Computed values

Calculations on WVS2Se2 (P3m1) with PBEsol yield a magnetic moment of 0.08 μB/atom.
With PBE, we obtain for 2H-AlCuO2 (P6_3/mmc) (at 3 GPa) a lattice constant a of 2.866 Å, a lattice constant c of 11.43 Å, a density of 5.005 g/cm³ and a mean distance to the nearest neighbour of 1.893 Å. In experiments on AlCuO2 (delafossite, 2H, P63/mmc) at ambient pressure, a = 2.863, c = 11.314 Å. In experiments on AlCuO2 (rhombohedral, R-3m) at ambient pressure, the density is 5.104 g/cm³ (X-ray).